[RPBE//r2SCAN+rVV10] β-Si3N4(0001) with 6.0 NH2 and 6.0 NH per nm², after replacing 6.0 NH2 per nm² by Cl, 1.50 nm² cell: ΔV_vac relative to the unmodified surface, referenced to the bulk-like potential in the slab interior = 2.20 eV
[CCSD(T)//PBE0-D3(BJ)] gas-phase reaction TaF4(NH2) → TaF4 + NH2 (remark: not checked against measurements): bond dissociation enthalpy at 298 K = 411.2 kJ/mol
[LAK] V_O in the m-HfO2(010)/W(110) stack (two W(110) electrodes, O excess of 5.6 nm⁻²), 1.9 Å from the electrode's outer plane at interface 2, at a site bonded to 2 Hf + 1 W, 9.4×10¹³ per cm² (remark: one site in one model): Bader electron transfer from the defect to the electrode = 0.88
[optB88-vdW//rev-vdW-DF2] SiHOCH(CH2N(CH3)2)(CH3) on a δ-Ni2Si(100) surface with an outermost Ni layer (Miller indices for b < a < c) (remark: the same calculation in rev-vdW-DF2 missed its lab check): formation energy against CH4(g), NH3(g), H2O(g), SiH4(g) and H2(g) = 1.44 eV